DFT results

gaseous CrO2⁻, quartet, anion of: chromium dioxide by ωB97X-D3(BJ) => zero-point energy 0.130 eV